Computed values

At the GGA-PBEsol level, Cr incorporated on the Mn sublattice (CrMn) in manganese sulfide (MnS) [Fm-3m, #225] (doped with 25% chromium) (remark: not the ground state) shows a density of states N(E) averaged over approximately EF ± 0.4 eV of 0.645 states/eV per atom, a spin polarisation in the vicinity of the Fermi level of -5.94 %, a total magnetization of the cell of 16.11 μ_B and a largest atomic spin magnetic moment of 3.823 μ_B. According to r²SCAN, GaAlP2 [Pmc21] has an E_form of -0.63 eV atom⁻¹.